| Compound | Symmetry | Case | Functional | Closest beryllium–oxygen distance, charge state 0 [Å] | Distance of the Be atom from the lattice site, charge 0 [Å] | Closest beryllium–oxygen distance, charge state -1 [Å] | Distance of the Be atom from the lattice site, charge -1 [Å] |
|---|---|---|---|---|---|---|---|
| α-Ga2O3 | R-3c | Be on Ga's site | DD-RSH-CAM | 1.59 | 0.78 | 1.63 | 0.71 |